rev-vdW-DF2 run on AlSiTe₃ (C2/m, No. 12) finished: volume = 29.2 Å³ per atom
r²SCAN+rVV10 run on Fe₂CoPd₃ (P2/m, No. 10) finished: magnetic moment = 1.59 μB per atom
RPA@PBEsol run on Pt₂FeNi (Imm2, No. 44) (remark: doubtful: it includes the strain energy of another functional's geometry) finished: formation energy = -0.15 eV per atom
HSEsol run on AlGa3Te6 (R-3) finished: theoretical band gap = 0.00 eV